Simulation summary

## hexagonal NbSi₂ (P6₂22, hexagonal), off-stoichiometric, +0.2 at.% Nb
PBEsol + transition-state theory with r2SCAN vibrations results
remark: the same calculation in r2SCAN missed its lab check on diffusion in compounds; a lower path may exist
Arrhenius activation energy at 300 °C of the net-transport (not tracer) diffusivity of Si (along c): 1.61 eV
log10 of the net-transport (not tracer) diffusivity of Si in cm²/s at 100 °C (along c): -27.2
log10 of the net-transport (not tracer) diffusivity of Si in cm²/s at 300 °C (along c): -19.5
log10 of the net-transport (not tracer) diffusivity of Si in cm²/s at 400 °C (along c): -17.4

## NiSi (Pnma), stoichiometric crystal
RPBE + transition-state theory with r2SCAN vibrations results
remark: the same calculation in r2SCAN missed its lab check on diffusion in compounds; a lower path may exist
Arrhenius activation energy at 300 °C of the net-transport (not tracer) diffusivity of Si (along a): 2.69 eV
log10 of the net-transport (not tracer) diffusivity of Si in cm²/s at 100 °C (along a): -37.4
log10 of the net-transport (not tracer) diffusivity of Si in cm²/s at 300 °C (along a): -24.7
log10 of the net-transport (not tracer) diffusivity of Si in cm²/s at 400 °C (along a): -21.2

## tetragonal Pt₂Si (I4/mmm, tetragonal), off-stoichiometric, +0.2 at.% Si
r2SCAN + transition-state theory with r2SCAN vibrations results
remark: this method missed its lab check on diffusion in compounds; a lower path may exist
Arrhenius activation energy at 300 °C of the net-transport (not tracer) diffusivity of Si (along c): 1.09 eV
log10 of the net-transport (not tracer) diffusivity of Si in cm²/s at 100 °C (along c): -20.0
log10 of the net-transport (not tracer) diffusivity of Si in cm²/s at 300 °C (along c): -14.8
log10 of the net-transport (not tracer) diffusivity of Si in cm²/s at 400 °C (along c): -13.4
prefactor of the net-transport (not tracer) diffusivity of Si (along c): 6e-06 cm²/s
activation volume of the net-transport (not tracer) diffusivity of Si (along c): 0.40 atomic volumes

## ZrSi2 (Cmcm), stoichiometric crystal
r2SCAN + transition-state theory with r2SCAN vibrations results
remark: this method missed its lab check on diffusion in compounds; a lower path may exist
Arrhenius activation energy at 300 °C of the net-transport (not tracer) diffusivity of Si (along c): 1.47 eV
log10 of the net-transport (not tracer) diffusivity of Si in cm²/s at 100 °C (along c): -22.2
log10 of the net-transport (not tracer) diffusivity of Si in cm²/s at 300 °C (along c): -15.3
log10 of the net-transport (not tracer) diffusivity of Si in cm²/s at 400 °C (along c): -13.3
prefactor of the net-transport (not tracer) diffusivity of Si (along c): 0.004 cm²/s
activation volume of the net-transport (not tracer) diffusivity of Si (along c): 0.72 atomic volumes